tetragonal Cr1 Cu2 S4 in I4̄2m
functional: r²SCAN+rVV10
lattice constant a: 5.218 Å
lattice constant c: 9.917 Å
density: 3.780 g/cm³
mean distance to the nearest neighbour: 2.164 Å

GeSiC in Ima2
functional: r2SCAN
formation energy: 0.6 eV/atom